Within HSE06@PBE, an AlGa$_{2}$As$_{3}$(010) slab (space group Imm2) (18.1 Å film) is found to have an electron affinity χ of 3.92 eV.

Within rev-vdW-DF2, SnTaSe$_{4}$ (space group P2/m) is found to have a ΔH$_{f}$ of -0.54 eV per atom.

a hexagonal-diamond germanium(0001) slab (space group P6$_{3}$/mmc) (16.7 Å film, hydrogen-capped) was studied in DFT-HSE06, where its calculated lowest direct bandgap equals 0.518 eV.

Within DFT-PBE, a freestanding sheet of In$_{2}$Te$_{2}$S (remark: doubtful: the cell and its end members may not have kept one structure) is found to have a ΔE$_{mix}$ vs. isostructural 2D In$_{2}$S$_{3}$ and 2D In$_{2}$Te$_{3}$ of 70.45 meV/atom.

Ti$_{2}$GeO$_{6}$ (space group C222) was studied in DFT-PBE (remark: doubtful), where its reciprocal of the direction-averaged inverse hole effective mass equals 2.335 m_e.

A freestanding sheet of SnCuO$_{2}$ (space group P4mm) (3 layers) was studied in r2SCAN+D3(BJ) (remark: doubtful), where its WF equals 5.19 eV.

Within DFT-PBEsol, Al$_{2}$Ga$_{3}$InP$_{6}$ (space group C2) is found to have a ΔH$_{f}$ of -0.42 eV per atom.

Within optB88-vdW, Bi$_{2}$Sb$_{2}$S$_{3}$Te$_{3}$ (space group C2/m) (remark: doubtful: the gap is so narrow that the bands may be inverted) is found to have a reciprocal of the direction-averaged inverse hole effective mass of 0.151 m_e.

diamond cubic silicon (space group Fd$\bar{3}$m) was studied in DFT-HSE06, where its calculated bandgap equals 1.19 eV. Experimentally, it has a band gap of 1.11 eV (diamond, 298 K).

Within DFT-PBEsol, a tapiolite iron(II) tantalate(100) slab (9.6 Å film) is found to have a maximum site-projected spin moment of 3.557 Bohr magnetons.

A neutral silicon vacancy in β-silicon nitride (space group P6$_{3}$/m) (42-atom cell, Si-rich) was studied in optB88-vdW (remark: doubtful: it includes the strain energy of another functional's geometry), where its defect formation energy equals 11.24 eV.

Pd$_{2}$CaGe$_{2}$ (space group I4/mmm) was studied in DFT-r2SCAN, where its D(E) averaged from about 0.2 eV below to about 0.2 eV above E$_{F}$ equals 0.515 states/eV per atom.